Calculated properties

At the LAK on r2SCAN geometries level, an In atom (neighbours O at 2.10, 2.15, 2.15, 2.18 and 2.19 Å; nearest metal Zn at 2.92 Å; 4.38 Å from the defect) at an O vacancy (charge +1; the missing O was bonded to 3 In; nearest metals In at 1.8 Å, In at 2.0 Å, In at 2.2 Å, Zn at 3.2 Å and Zn at 3.4 Å) in low-density a-InGaZnO4 model with ρ = 4.75 g·cm⁻³ (remark: not checked against measurements; a learned potential made the glass; the isotropic part lacks core polarization; this form is never the stable one in HSE06) shows an isotropic ¹¹⁵In hyperfine coupling of 95.0 MHz, a principal ¹¹⁵In hyperfine value (smallest in size) of 94.0 MHz, a principal ¹¹⁵In hyperfine value (middle in size) of 94.0 MHz and a principal ¹¹⁵In hyperfine value (largest in size) of 97.0 MHz.